DFT results

Q: What does MACE-MPA-0 (machine-learned potential) give for rhombohedral Tl$_2$BaAs$_2$ (space group R$\bar{3}$m, #166)?
A: The formation energy is -0.40 eV per atom.

Q: What does BEEF-vdW give for ZrMoSe3Te (space group P3m1)?
A: The formation energy is -0.71 eV per atom.

Q: What does rSCAN give for orthorhombic ordered InAs$_{0.75}$Sb$_{0.25}$ (space group Amm2, #38) (remark: doubtful: it includes the strain energy of another functional's geometry)?
A: The formation energy is -0.32 eV per atom.

Task: estimate the r2SCAN+D4+SOC result for tetragonal Cu$_2$LiPSe$_4$ (space group I$\bar{4}$2m, #121).
Answer: formation energy -0.43 eV per atom

Q: What does DFT-r2SCAN give for SrHg3Ga (space group I4mm)?
A: The formation energy is -0.37 eV per atom.

Q: What does SG4 give for hexagonal MoZrC$_2$ (space group P6$_3$/mmc, #194)?
A: The formation energy is -0.60 eV per atom.

Task: estimate the PET-MAD-S 1.6 (machine-learned potential) result for tetragonal NaIF (space group I4/mmm, #139).
Answer: formation energy -1.81 eV per atom

Task: estimate the r2SCAN+D3(BJ) result for monoclinic Ta$_2$S$_5$ (space group C2/c, #15).
Answer: formation energy -1.00 eV per atom

Q: What does rVV10 give for trigonal ordered ZrS$_{0.5}$Se$_{0.5}$Te (space group P3m1, #156)?
A: The formation energy is -1.16 eV per atom.

Task: estimate the SOGGA result for Ca2RuZn6 (space group P-3m1).
Answer: formation energy -0.15 eV per atom

Q: What does DFT-PBEsol give for antiperovskite AlLu$_3$C?
A: The formation energy is -0.48 eV per atom.

Q: What does r2SCAN+D3(BJ) give for tetragonal ordered In$_{0.8}$Al$_{0.2}$Sb (space group I$\bar{4}$, #82)?
A: The formation energy is -0.21 eV per atom.

Task: estimate the DFT-PBEsol result for TaNb2N5 (space group Cmc21).
Answer: formation energy -1.02 eV per atom

Q: What does DFT-PBEsol give for tetragonal IrAsO$_4$ (space group I4$_1$md, #109)?
A: The formation energy is -0.96 eV per atom.

Task: estimate the DFT (LDA) result for monoclinic SnZnAg$_2$S$_3$Se (space group Cm, #8).
Answer: formation energy -0.41 eV per atom

Q: What does DFT-HSE06 give for tetragonal Ga$_5$N$_4$As (space group I$\bar{4}$m2, #119)?
A: The formation energy is -0.32 eV per atom.